Ta_i in Al7BN8 (#8) (atomically ordered alloy) was studied in DD-RSH-CAM, where its distance from the Ta atom to its nearest neighbour, N (charge +5) equals 1.84 Å, its distance from the Ta atom to its nearest neighbour, B (charge 0) equals 1.93 Å, its distance from the Ta atom to its nearest neighbour, B (charge -1) equals 1.91 Å and its distance from the Ta atom to its nearest neighbour, B (charge -2) equals 1.95 Å. Mg_Hf in ferroelectric orthorhombic HfO2 (charge -1, spin 1/2, about C1 symmetry, nucleus: Mg with 6 O at 2.10 to 2.22 Å, part of the defect, 2.11 Å from the atom with the most spin) was studied in HSE06 (remark: this charge is never the stable one; the electron may be partly the host's own; the isotropic part lacks core polarization), where its isotropic ²⁵Mg hyperfine coupling a equals 2.64 MHz and its axial ²⁵Mg hyperfine coupling b (A∥ = a + 2b) equals -0.25 MHz.